Computed values

Mo3Al8 [C2/m, #12], off-stoichiometric, +0.2 at.% Mo, cell angle beta = 101 deg by PBEsol + transition-state theory with r²SCAN vibrations (remark: the same calculation in r2SCAN missed its lab check on diffusion in compounds; a lower path may exist) -> diffusion activation energy Q of Al along [100] for net transport, not tracer diffusion, at 300 °C 2.68 eV, log₁₀(Da / cm² s⁻¹) for net Al transport at 100 °C (non-tracer) -37.9, log₁₀(Da / cm² s⁻¹) for net Al transport at 300 °C (non-tracer) -25.2, log₁₀(Da / cm² s⁻¹) for net Al transport at 400 °C (non-tracer) -21.7
AlSc [Pm-3m, #221], stoichiometric compound by PBEsol + transition-state theory with r²SCAN vibrations (remark: the same calculation in r2SCAN missed its lab check on diffusion in compounds; a lower path may exist) -> local Arrhenius slope at 300 °C, as an activation energy, of the net-transport (not tracer) diffusivity of Al 3.08 eV, log10 D_Al (cm²/s) at 100 °C, net transport, not tracer -40.7, log10 D_Al (cm²/s) at 300 °C, net transport, not tracer -26.2, log10 D_Al (cm²/s) at 400 °C, net transport, not tracer -22.2